DFT results

an antiparallel bilayer of MgBr2 on ZrSe2 in AbC AcB stacking, sites lettered from the bottom, anions in capitals, strained to a common lattice / r2SCAN+rVV10 (remark: not checked against measurements) / calculated bandgap energy: 0.9 eV
MoP (#187), Rh_i / DFT-r2SCAN / Bader charge on Rh: -0.91 e / Rh magnetic moment: 0 Bohr magnetons / relaxation volume: 20.5 Å³ / closest Rh-P contact: 2.12 Å / closest Rh-Mo contact: 2.61 Å
HCl(ads) on NiSi2(111) with Si termination and a precoverage of 10.4 Si/nm², 1.15 nm² cell / rev-vdW-DF2 / Cl–H bond length in the adsorbate: 1.37 Å
Al3Cu2 (#164), free-standing [2-1-10] NW (diameter 0.56 nm), 7 atoms per repeat, as Al4Cu3, 300 K, current along the wire / PBEsol on rescaled r2SCAN geometries (remark: not checked against measurements) / ballistic conductance Gb with EF shifted by -0.2 eV: 2.07 G₀ / ballistic conductance Gb with EF shifted by -0.1 eV: 2.29 G₀ / ballistic conductance Gb with EF shifted by +0.1 eV: 1.46 G₀ / ballistic conductance Gb with EF shifted by +0.2 eV: 2.41 G₀
amorphous ternary oxide containing indium and gallium in a mole ratio of 1 to 1, O atom (bonded to 1 In and 2 Ga; 3.18 Å from the defect) at an O vacancy (charge +2; the missing O was bonded to 1 In and 2 Ga; nearest metals Ga at 1.8 Å, Ga at 2.3 Å, In at 2.5 Å, In at 3.1 Å and In at 3.4 Å) / DFT-r2SCAN (remark: such values missed their lab check; a learned potential made the glass) / ¹⁷O quadrupole coupling C_Q (eQV_zz/h): -4.61 MHz / electric field gradient asymmetry parameter: 0.85
C-type O3Y2, H_i-Si_Y associate, charge +1, spin 1/2, on the Y site with 6 O at a mean 2.28 Å, about C1 symmetry, nucleus: O with 1 Si at 1.66 Å and 3 Y at 2.37 to 2.68 Å, 1.66 Å from the atom with the most spin / PBEsol on HSE06 geometries (remark: this charge is never the stable one) / ¹⁷O isotropic hyperfine coupling constant: -42.3 MHz / A_dip(¹⁷O) (A∥ = A_iso + 2A_dip): -7.76 MHz / ¹⁷O quadrupole coupling constant: -3.37 MHz / Voronoi spin population of the atom: 0.052 electrons
reaction Ru(dmbd)* → Ru(CH3C(CH)C(CH2)CH3)* + H* on Ru/Si-terminated CsCl-type RuSi(110) precovered with 14.4 Si per nm², 0.97 nm² cell, dmbd: 2,3-dimethylbutadiene / rev-vdW-DF2 (remark: the barrier may be too high, as the path starts above the reactants' lowest state; the surface itself rearranges; the layer rearranges into a higher form than its reference, and a lower one may exist; the barrier may be too low, as DFT didn't follow the whole path) / dTS(C-H), breaking bond: 1.57 Å / imaginary frequency of the transition state (magnitude, rigid slab): 847 1/cm / net adsorbate charge at the transition state from Bader analysis: -1.08 e / ΔE_ZPE‡ for the forward reaction: -0.14 eV
hexagonal BN, Mg_B-B_N associate, at the measured lattice, charge 0, spin 1/2, about C1 symmetry, nucleus: B with 2 B at 1.60 to 1.61 Å, part of the defect and with the most spin / DFT-HSE06 (remark: in a test radical the isotropic part was over 25% off the all-electron value) / smallest-magnitude ¹¹B A-tensor principal component: 118 MHz / middle ¹¹B hyperfine tensor eigenvalue (ordered by magnitude): 119 MHz / largest-magnitude principal value of the ¹¹B hyperfine tensor: 215 MHz / core polarisation term of the ¹¹B isotropic HFCC: -38.3 MHz